First-principles data

Formula & Symmetry & System & Method & Remark & Result \\
\hline
ScTlTe2 & I4/mcm & - & DFT (r2SCAN) & - & volume per atom 34.7 Å³/atom \\
CdHgSSe & P3m1, No. 156 & biaxial ε_∥ = -1%, (0001) plane & PET-OMAD-S (machine-learned potential) & - & strain energy 1.468 meV/atom; average in-plane stress (tensile positive) -0.880 GPa \\
NaMn2InSe4 & I-42m & - & optB88-vdW & - & calculated electronic band gap 1.41 eV \\
CsCl-type InLa & Pm-3m, No. 221 & - & r2SCAN+SOC & - & volume per atom 31.0 Å³/atom \\
SrMgH4 & Cmc21 & - & DFT-PBE & without LO-TO splitting & highest optical phonon frequency at Γ 1369 cm⁻¹ \\
Pb2SiC & Cm, No. 8 & - & DFT-PBEsol & - & E_form 0.71 eV atom⁻¹ \\
Sr2ZrPbO6 & P4/mmm, No. 123 & - & DFT (r2SCAN) & - & calculated minimum direct band gap 1.463 eV \\
Sc3GaN4 & Pm & on the lattice of In3GaN4 & hybrid DFT (HSE06) & - & calculated minimum direct band gap 3.778 eV \\